Calculations on an O atom (bonded to 1 In, 1 Ga and 1 Zn; 3.87 Å from the defect) at an O vacancy (charge 0; the missing O was bonded to 2 Ga and 2 Zn; nearest metals Zn at 1.5 Å, Ga at 1.5 Å, Zn at 2.3 Å, Ga at 2.3 Å and Ga at 3.5 Å) in non-crystalline In–Ga–Zn oxide with [In]:[Ga]:[Zn] = 1:3:2 with r2SCAN (remark: such values missed their lab check; a learned potential made the glass) yield a quadrupole coupling C_Q of ¹⁷O of 6.69 MHz and a field-gradient asymmetry η of 0.25.
Calculations on an O atom (bonded to 1 In, 1 Ga and 1 Zn at 1.82 to 2.09 Å) in non-crystalline In–Ga–Zn oxide with [In]:[Ga]:[Zn] = 2:1:3 (sample 7, generated by quenching, no defect introduced) with r2SCAN (remark: such values missed their lab check; a learned potential made the glass) yield a quadrupole coupling C_Q of ¹⁷O of 4.83 MHz and a field-gradient asymmetry η of 0.33.
Calculations on an O atom (bonded to 2 Ga and 2 Zn at 1.88 to 2.37 Å) in amorphous Ga-Zn-O with Ga:Zn = 2:1 (sample 5, generated by quenching, no defect introduced) with r2SCAN (remark: such values missed their lab check; a learned potential made the glass) yield a quadrupole coupling C_Q of ¹⁷O of 5.92 MHz and a field-gradient asymmetry η of 0.50.
With r2SCAN, we obtain for an O atom (bonded to 2 In and 1 Ga; 2.14 Å from the defect) at two interstitial H from a split H2 (charge 0; as one H on metal and a hydroxyl; the metals nearest to either H are In at 1.8 Å, Ga at 2.3 Å, In at 2.7 Å, In at 2.7 Å and In at 2.8 Å) in amorphous In-Ga-O with In:Ga = 1:1 (remark: such values missed their lab check; a learned potential made the glass) a quadrupole coupling C_Q of ¹⁷O of 4.02 MHz and a field-gradient asymmetry η of 0.48.
With LAK on r2SCAN geometries, we obtain for an O atom (bonded to 4 In; 3.23 Å from the defect) at two interstitial H from a split H2 (charge 0; as one H on metal and a hydroxyl; the metals nearest to either H are In at 1.7 Å, In at 2.7 Å, In at 2.8 Å, In at 2.9 Å and In at 3.2 Å) in non-crystalline In2O3 (remark: such values missed their lab check; a learned potential made the glass; includes a lasting rearrangement of the glass) a quadrupole coupling C_Q of ¹⁷O of -2.30 MHz.
Calculations on an O atom (bonded to 2 In and 2 Ga at 1.93 to 2.26 Å) in non-crystalline In–Ga–Zn oxide with [In]:[Ga]:[Zn] = 2:3:1 (sample 5, generated by quenching, no defect introduced) with HSE06 on r2SCAN geometries (remark: such values missed their lab check; a learned potential made the glass) yield a quadrupole coupling C_Q of ¹⁷O of 2.43 MHz.
Calculations on an O atom (bonded to 2 In and 1 Ga; 3.84 Å from the defect) at interstitial H (charge -1; as H on metal; nearest metals Ga at 1.5 Å, Ga at 2.2 Å, Ga at 2.6 Å, Ga at 3.2 Å and Ga at 3.3 Å) in amorphous In-Ga-O with In:Ga = 1:5 with HSE06 on r2SCAN geometries (remark: such values missed their lab check; a learned potential made the glass; usually not the lowest form at this charge) yield a quadrupole coupling C_Q of ¹⁷O of -3.13 MHz.
With r2SCAN, we obtain for an O atom (bonded to 3 In and 1 Ga at 1.90 to 2.36 Å) in non-crystalline In–Ga–Zn oxide with [In]:[Ga]:[Zn] = 3:2:1 (sample 4, generated by quenching, no defect introduced) (remark: such values missed their lab check; a learned potential made the glass) a quadrupole coupling C_Q of ¹⁷O of -1.99 MHz and a field-gradient asymmetry η of 0.74.
Calculations on an O atom (bonded to 2 In and 2 Zn; 3.31 Å from the defect) at an O vacancy (charge +2; the missing O was bonded to 2 In and 2 Zn; nearest metals Zn at 2.2 Å, Zn at 2.2 Å, Ga at 2.7 Å, In at 2.8 Å and In at 2.9 Å) in amorphous In-Ga-Zn oxide (In:Ga:Zn = 1:1:4) with LAK on r2SCAN geometries (remark: such values missed their lab check; a learned potential made the glass) yield a quadrupole coupling C_Q of ¹⁷O of 2.16 MHz.
Calculations on an O atom (bonded to 4 In; 3.77 Å from the defect) at interstitial H (charge +1; as a hydroxyl; nearest metals Ga at 2.4 Å, In at 2.8 Å, Ga at 2.8 Å, In at 3.0 Å and Ga at 3.1 Å) in amorphous In-Ga oxide (In:Ga = 1:2) with HSE06 on r2SCAN geometries (remark: such values missed their lab check; a learned potential made the glass) yield a quadrupole coupling C_Q of ¹⁷O of 4.64 MHz.
With r2SCAN, we obtain for an O atom (bonded to 1 In, 1 Ga and 1 Zn at 1.83 to 2.14 Å) in amorphous InGaZnO4 (cooled at 3 K/ps) (defect-free, quenched sample 6) (remark: such values missed their lab check; a learned potential made the glass) a quadrupole coupling C_Q of ¹⁷O of 4.11 MHz and a field-gradient asymmetry η of 0.40.
Calculations on an O atom (bonded to 1 Ga and 3 Zn; 3.32 Å from the defect) at interstitial H (charge +1; as a hydroxyl; nearest metals Ga at 2.4 Å, Zn at 2.4 Å, Zn at 2.5 Å, Ga at 2.6 Å and Zn at 2.7 Å) in amorphous Ga-Zn-O with Ga:Zn = 1:5 with HSE06 on r2SCAN geometries (remark: such values missed their lab check; a learned potential made the glass) yield a quadrupole coupling C_Q of ¹⁷O of 3.90 MHz.
With HSE06 on r2SCAN geometries, we obtain for an O atom (bonded to 1 In and 3 Zn at 1.89 to 2.20 Å) in amorphous In-Zn oxide (In:Zn = 1:2) (defect-free, quenched sample 4) (remark: such values missed their lab check; a learned potential made the glass; the sign means little, as η is near 1) a quadrupole coupling C_Q of ¹⁷O of -1.24 MHz.
With r2SCAN, we obtain for an O atom (bonded to 3 In and 1 Zn; 2.29 Å from the defect) at an O vacancy holding one H (charge -1; as H on metal; the missing O was bonded to 4 In; nearest metals In at 1.7 Å, In at 2.4 Å, In at 2.4 Å, In at 2.8 Å and Zn at 3.4 Å) in amorphous In-Zn-O with In:Zn = 5:1 (remark: such values missed their lab check; a learned potential made the glass; metals trap two of the electrons, and in HSE06 such forms are almost never as stable as charge +1) a quadrupole coupling C_Q of ¹⁷O of 3.19 MHz and a field-gradient asymmetry η of 0.35.
Calculations on an O atom (bonded to 1 In, 1 Ga and 2 Zn at 1.84 to 2.39 Å) in non-crystalline In–Ga–Zn oxide with [In]:[Ga]:[Zn] = 2:1:2 (sample 6, generated by quenching, no defect introduced) with HSE06 on r2SCAN geometries (remark: such values missed their lab check; a learned potential made the glass) yield a quadrupole coupling C_Q of ¹⁷O of 4.34 MHz.
With HSE06 on r2SCAN geometries, we obtain for an O atom (bonded to 4 Zn at 1.94 to 2.06 Å) in amorphous In-Zn-O with In:Zn = 1:5 (sample 5, generated by quenching, no defect introduced) (remark: such values missed their lab check; a learned potential made the glass) a quadrupole coupling C_Q of ¹⁷O of -3.28 MHz.